1. tetragonal lanthanum yttrium iron oxide (LaYFe2O6) (P4/mmm): DFT-PBE formation energy -2.26 eV per atom
2. rhombohedral NdLa intermetallic (R-3m): DFT-PBE formation energy 0.01 eV per atom
3. tetragonal strontium lead niobium oxide (Sr2PbNbO6) (P4/mmm): DFT-PBE (remark: doubtful: it includes the strain energy of another functional's geometry) formation energy -2.34 eV per atom
4. orthorhombic B4In2N3P3 (Amm2): PET-OMat-S (machine-learned potential) (remark: doubtful: it includes the strain energy of another functional's geometry) formation energy 0.13 eV per atom
5. trigonal Al2AsIn6P7 (P3m1): DFT-PBEsol formation energy -0.27 eV per atom
6. tetragonal BCuO2 (I-42d): MACE-MPA-0 (machine-learned potential) formation energy -1.48 eV per atom
7. As2Sb2SeTe5 (R3m): SevenNet-0+D3(BJ) (machine-learned potential) formation energy -0.12 eV per atom
8. hexagonal ScMn6Sn6 intermetallic (P6/mmm): DFT-PBE formation energy -0.13 eV per atom
9. orthorhombic titanium niobium silicide (TiNbSi4) (Amm2): MACE-MPA-0 (machine-learned potential) formation energy -0.52 eV per atom
10. cubic NaRbAu2 intermetallic (Fm-3m): DFT-PBE formation energy -0.17 eV per atom
11. orthorhombic calcium bismuth niobium oxide (Ca2BiNbO6) (Amm2): SevenNet-0+D3(BJ) (machine-learned potential) formation energy -2.40 eV per atom
12. orthorhombic O4SiTi (F222): WC (remark: doubtful: it includes the strain energy of another functional's geometry) formation energy -2.87 eV per atom